DFT results

formula	symmetry	method	result	lab value
Au2NiF12	R-3	r2SCAN+rVV10	density 6.09 g/cm³; energy above competing phases -35 meV/atom; cohesive energy 2.84 eV/atom	-
Hf2Pa3Ho3O16	Im-3m	HSE06 hybrid DFT	density 10.23 g/cm³; energy above competing phases 58 meV/atom	-
Pd29Se4	P-42m	r2SCAN+rVV10	density 10.56 g/cm³; energy above competing phases 41 meV/atom; cohesive energy 4.30 eV/atom; states at Fermi level 1.03 per eV per atom	-
tetragonal TlF	P4/nmm	r2SCAN meta-GGA	density 7.90 g/cm³; energy above competing phases 9 meV/atom; cohesive energy 3.34 eV/atom	TlF (Pbcm): cohesive energy 582 kJ/mol (heats of formation); TlF (α): density 8.36 g/cm³
Ta3ScC4	R-3m	GGA-PBEsol	density 11.80 g/cm³; energy above competing phases 34 meV/atom; states at Fermi level 0.25 per eV per atom	-
Al5Dy3O12	Ia-3d	r2SCAN meta-GGA	density 6.26 g/cm³; energy above competing phases -17 meV/atom	density 6.2 g/cm³ (garnet)
ordered Ga0.8Al0.2N	I-4m2	r2SCAN meta-GGA	density 5.57 g/cm³; energy above competing phases 12 meV/atom; cohesive energy 4.71 eV/atom	-
Sn2Co3FeTi2	Pn-3m	r2SCAN meta-GGA	density 8.42 g/cm³; energy above competing phases 42 meV/atom; cohesive energy 4.63 eV/atom; states at Fermi level 0.25 per eV per atom	-